Calculated properties

* the reaction PhMe* → cyclo[C(CH2)CHCHCHCHCH]* + H* on Mo(110): RPBE//rev-vdW-DF2 (remark: not checked against measurements) reaction energy relative to isolated adsorbed species, without coadsorbate interactions -0.52 eV
* gas-phase reaction WEtF5 → WF5 + Et: a collision-limit estimate on ωB97M(2)//PBE0-D3(BJ) (remark: not checked against measurements) upper-limit estimate of log10(k<sub>∞</sub> / s⁻¹) at T = 200 °C -1.5, upper-limit estimate of log10(k<sub>∞</sub> / s⁻¹) at T = 300 °C 2.3, upper-limit estimate of log10(k<sub>∞</sub> / s⁻¹) at T = 400 °C 4.9